| Crystal | Symmetry | Case | Functional | Remark | Result |
|---|---|---|---|---|---|
| α-Al<sub>2</sub>O<sub>3</sub> | R-3c | Ag-for-Al substitution (Ag<sub>Al</sub>), charge -1, spin 1/2, about C1 symmetry, nucleus: O with 3 Al at 1.77 to 1.89 Å and 1 Ag at 2.10 Å, 2.1 Å from the atom with the most spin | HSE06 | - | a<sub>iso</sub>(¹⁷O) -7.52 MHz; anisotropic ¹⁷O hyperfine coupling constant b (A∥ = a + 2b) -5.30 MHz; electric quadrupole interaction constant eQV_zz/h of O-17 2.07 MHz; electric field gradient asymmetry parameter 0.65; site spin magnetisation (Voronoi-cell integration) 0.025 electrons; l = 0 projected spin population in the atom's PAW sphere 0.001 electrons |
| anatase TiO2 | I41/amd | Al on Ti's site next to F on O's site, charge +1, spin 1/2, about C1 symmetry, nucleus: O with 3 Ti at 1.91 to 2.00 Å, 2.71 Å from the atom with the most spin | PBEsol on HSE06 geometries | a lower, rearranged state exists | a<sub>iso</sub>(¹⁷O) -7.10 MHz; anisotropic ¹⁷O hyperfine coupling constant b (A∥ = a + 2b) -11.0 MHz; electric quadrupole interaction constant eQV_zz/h of O-17 -1.14 MHz; site spin magnetisation (Voronoi-cell integration) 0.070 electrons |
| HfSiO4 | I41/amd | Ti on Hf's site, charge -1, spin 1/2, about D2d symmetry, nucleus: O with 1 Si at 1.61 Å, 1 Ti at 2.12 Å and 1 Hf at 2.20 Å, 2.12 Å from the atom with the most spin, mean of 4 alike | HSE06 | - | a<sub>iso</sub>(¹⁷O) 5.40 MHz; anisotropic ¹⁷O hyperfine coupling constant b (A∥ = a + 2b) -1.68 MHz; electric quadrupole interaction constant eQV_zz/h of O-17 3.02 MHz; electric field gradient asymmetry parameter 0.88; site spin magnetisation (Voronoi-cell integration) 0.017 electrons; l = 0 projected spin population in the atom's PAW sphere -0.001 electrons |
| baddeleyite (ZrO<sub>2</sub>) | - | Ta–Ge defect pair (Ta<sub>Zr</sub>–Ge<sub>Zr</sub>), charge 0, spin 1/2, about C1 symmetry, nucleus: O with 1 Ge at 1.84 Å and 2 Zr at 2.12 to 2.16 Å, 1.84 Å from the atom with the most spin | HSE06 | this charge is never the stable one | a<sub>iso</sub>(¹⁷O) -67.0 MHz; anisotropic ¹⁷O hyperfine coupling constant b (A∥ = a + 2b) -13.3 MHz; electric quadrupole interaction constant eQV_zz/h of O-17 -4.62 MHz; electric field gradient asymmetry parameter 0.37; site spin magnetisation (Voronoi-cell integration) 0.081 electrons; l = 0 projected spin population in the atom's PAW sphere 0.008 electrons |
| monoclinic HfO<sub>2</sub> | P2<sub>1</sub>/c | Si–Si defect pair (Si<sub>Hf</sub>–Si<sub>Hf</sub>), charge -1, spin 1/2, about C1 symmetry, nucleus: O with 3 Hf at 2.09 to 2.15 Å, 2.75 Å from the atom with the most spin | PBEsol on HSE06 geometries | this charge is never the stable one | a<sub>iso</sub>(¹⁷O) -53.6 MHz; anisotropic ¹⁷O hyperfine coupling constant b (A∥ = a + 2b) -6.72 MHz; electric quadrupole interaction constant eQV_zz/h of O-17 0.36 MHz; site spin magnetisation (Voronoi-cell integration) 0.068 electrons |
| ZrSiO<sub>4</sub> | I4<sub>1</sub>/amd | N-for-O substitution (N<sub>O</sub>), charge +2, spin 1/2, about C1 symmetry, nucleus: O with 1 Si at 1.60 Å and 2 Zr at 2.15 to 2.35 Å, 2.5 Å from the atom with the most spin | PBEsol on HSE06 geometries | a lower, rearranged state exists | a<sub>iso</sub>(¹⁷O) -3.95 MHz; anisotropic ¹⁷O hyperfine coupling constant b (A∥ = a + 2b) -11.2 MHz; electric quadrupole interaction constant eQV_zz/h of O-17 -2.62 MHz; site spin magnetisation (Voronoi-cell integration) 0.069 electrons |
| low quartz (SiO<sub>2</sub>) | - | O–S defect pair (O<sub>i</sub>–S<sub>O</sub>), charge +1, spin 1/2, about C1 symmetry, nucleus: O with 2 Si at 1.59 to 1.63 Å, 2.93 Å from the atom with the most spin | PBEsol on HSE06 geometries | - | a<sub>iso</sub>(¹⁷O) -1.48 MHz; anisotropic ¹⁷O hyperfine coupling constant b (A∥ = a + 2b) -3.10 MHz; electric quadrupole interaction constant eQV_zz/h of O-17 -4.66 MHz; site spin magnetisation (Voronoi-cell integration) 0.019 electrons |
| β-Ga2O3 | C2/m | Pb on Ga's site, charge 0, spin 1/2, on the Ga site with 6 O at a mean 2.00 Å, about Cs symmetry, nucleus: O with 3 Ga at 1.86 to 2.07 Å and 1 Pb at 2.34 Å, 2.34 Å from the atom with the most spin, mean of 2 alike | DD-PBE0 on HSE06 geometries | this charge is never the stable one | a<sub>iso</sub>(¹⁷O) -53.2 MHz; anisotropic ¹⁷O hyperfine coupling constant b (A∥ = a + 2b) -11.4 MHz; electric quadrupole interaction constant eQV_zz/h of O-17 -2.65 MHz; site spin magnetisation (Voronoi-cell integration) 0.070 electrons |
| HfZrO4 | Pc | Ga on Hf's site next to interstitial H, polar orthorhombic phase, Hf and Zr in alternate (001) planes, charge -1, spin 1/2, about C1 symmetry, nucleus: O with 1 H at 1.02 Å, 2 Zr at 2.17 to 2.29 Å and 1 Hf at 2.19 Å, 2.91 Å from the atom with the most spin | r2SCAN on HSE06 geometries | this charge is never the stable one; in a test radical the isotropic part was over 25% off the all-electron value | a<sub>iso</sub>(¹⁷O) -75.7 MHz; anisotropic ¹⁷O hyperfine coupling constant b (A∥ = a + 2b) -14.0 MHz |
| A-La<sub>2</sub>O<sub>3</sub> | - | Co-for-La substitution (Co<sub>La</sub>), charge 0, spin 2, about Cs symmetry, nucleus: O with 1 Co at 1.95 Å and 3 La at 2.35 to 2.36 Å, 1.95 Å from the atom with the most spin | DD-PBE0 on HSE06 geometries | - | a<sub>iso</sub>(¹⁷O) -13.5 MHz; anisotropic ¹⁷O hyperfine coupling constant b (A∥ = a + 2b) -5.01 MHz; electric quadrupole interaction constant eQV_zz/h of O-17 -3.24 MHz; site spin magnetisation (Voronoi-cell integration) 0.168 electrons |
| periclase (MgO) | - | Ti–Ga defect pair (Ti<sub>Mg</sub>–Ga<sub>Mg</sub>), charge -1, spin 1, about C2v symmetry, nucleus: O with 5 Mg at 2.08 to 2.12 Å and 1 Ti at 2.28 Å, 2.28 Å from the atom with the most spin, mean of 2 alike | HSE06 | - | a<sub>iso</sub>(¹⁷O) 1.00 MHz; anisotropic ¹⁷O hyperfine coupling constant b (A∥ = a + 2b) -1.00 MHz; electric quadrupole interaction constant eQV_zz/h of O-17 -0.47 MHz; electric field gradient asymmetry parameter 0.01; site spin magnetisation (Voronoi-cell integration) 0.019 electrons |
| cubic In<sub>2</sub>O<sub>3</sub> | - | Si–Mo defect pair (Si<sub>In</sub>–Mo<sub>In</sub>), charge +2, spin 1, on the In site with 6 O at a mean 2.19 Å and the In site with 6 O at a mean 2.19 Å, about C1 symmetry, nucleus: O with 1 Mo at 1.92 Å and 2 In at 2.14 to 2.17 Å, 1.92 Å from the atom with the most spin | r2SCAN on HSE06 geometries | in a test radical the isotropic part was over 25% off the all-electron value | a<sub>iso</sub>(¹⁷O) -3.56 MHz; anisotropic ¹⁷O hyperfine coupling constant b (A∥ = a + 2b) -4.49 MHz |
| zincite (ZnO) | - | Li–Ag defect pair (Li<sub>Zn</sub>–Ag<sub>Zn</sub>), charge 0, spin 1, about Cs symmetry, nucleus: O with 2 Zn at 1.98 Å, 1 Li at 2.05 Å and 1 Ag at 2.10 Å, 2.1 Å from the atom with the most spin | PBEsol on HSE06 geometries | - | a<sub>iso</sub>(¹⁷O) -15.6 MHz; anisotropic ¹⁷O hyperfine coupling constant b (A∥ = a + 2b) -22.0 MHz; electric quadrupole interaction constant eQV_zz/h of O-17 -5.57 MHz; site spin magnetisation (Voronoi-cell integration) 0.364 electrons |